Formula, System, Method, Remark, "Relative Gibbs energy of the post-reaction complex (25 °C, separated reactants as zero) [kJ/mol]"
the aqueous cleavage of the Si-C bond of Si(OH)2F-CH2SiH3 (a cluster model of SiC or SiCO) by NH2O⁻, "3 further explicit waters, etchant at 1 mol/L, associative path", PBE0-D3(BJ)/SMD//B3LYP-D4, this method missed its lab check, -88.0
the aqueous cleavage of the Si-O bond of Si(OSiH3)(OH)F-OSiH3 (a cluster model of SiO2) by two HF, "3 further explicit waters, etchant at 1 mol/L, its parts already together, associative path", ωB97M-V/SMD//B3LYP-D4, this method missed its lab check, 11.2
the aqueous cleavage of the Si-O bond of Si(OH)3-OH by water (helped by NH3), "3 further explicit waters, etchant at 1 mol/L, associative path", LC-ωPBE-D3(BJ)/SMD//B3LYP-D4, this method missed its lab check, 27.5
"attack of aqueous F⁻, accompanied by NH4⁺, on SiGe (modeled by the SiH(OH)2-GeH3 cluster) with rupture of the Si–Ge bond", "associative mechanism, 3 additional explicit waters, preformed etchant complex at 1 mol/L", r2SCAN-D4/SMD//B3LYP-D4, this method missed its lab check, -81.4
aqueous-phase acid hydrolysis by H3O⁺ of the Si–O linkage in titanium silicate modeled as the cluster SiF3-OTi(OH)3, "associative pathway, 3 additional explicit waters, etchant concentration 1 mol/L", LC-ωPBE-D3(BJ)/SMD//B3LYP-D4, "this method missed its lab check; includes the metal's uptake of water; the metal may hold too few waters; forms with a further bridge, which can be much lower, were left out", 3.9
the aqueous cleavage of the In-O bond of In(OH)2(H2O)-OSi(OH)3 (a cluster model of a silicate of In) by H3PO4, "3 further explicit waters, etchant at 1 mol/L, a path on which the metal first binds the new group", ωB97M-V/SMD//B3LYP-D4, "this method missed its lab check; includes the metal's uptake of water; the metal may hold too few waters; forms with a further bridge, which can be much lower, were left out", -74.9
reaction of H3PO4 with Si(OH)2F–OSiH3 (model compound for SiO2) that cleaves the Si–O linkage in aqueous solution, "associative pathway, 6 additional explicit waters, etchant concentration 1 mol/L", ωB97M-V/SMD//B3LYP-D4, this method missed its lab check, 34.1
aqueous cleavage of the Hf-O bond in Hf(OH)3-OAl(OH)2(H2O) (cluster model of doped or mixed HfO2) by H2O2 with its O-O bond intact, "3 additional explicit H₂O, etchant at 1 mol L⁻¹, path starting with binding of the new group at the metal center", ωB97M-V/C-PCM//B3LYP-D4, "this method missed its lab check; includes the metal's uptake of water; the metal may hold too few waters; forms with a further bridge, which can be much lower, were left out", -90.8
"aqueous cleavage of the Si-O bond of Si-OH at a corner of the cube Si8O12, whose other corners bear H (a cluster model of SiO2) by HF2⁻", "associative pathway, 3 additional explicit waters, etchant concentration 1 mol/L", PBE0-D3(BJ)/SMD//B3LYP-D4, this method missed its lab check, 40.4
"F⁻ attack, with NH4⁺, on the Si-Si bond of SiH(OH)-Si in water, at an edge site of a ten-atom Si cluster capped with H that models a Si(100) surface", "associative mechanism, 3 additional explicit waters, preformed etchant complex at 1 mol/L", r2SCAN-D4/SMD//B3LYP-D4, this method missed its lab check, -47.2
Ge-Si bond breaking by NH2O⁻(aq) in SiGe modeled as a GeH2(OH)-SiH3 cluster, "associative pathway, 3 additional explicit waters, etchant concentration 1 mol/L", LC-ωPBE-D3(BJ)/SMD//B3LYP-D4, this method missed its lab check, -3.2
"aqueous-phase rupture of the Mo–O linkage in MoO2(OH)-OMoO2OH, a cluster mimicking MoO3, by a pair of HF molecules", "3 more waters included explicitly, 1 mol dm⁻³ etchant with its components already associated, metal first takes up the new ligand", LC-ωPBE-D3(BJ)/SMD//B3LYP-D4, "this method missed its lab check; includes the metal's uptake of water; the metal may hold too few waters; forms with a further bridge, which can be much lower, were left out", -10.8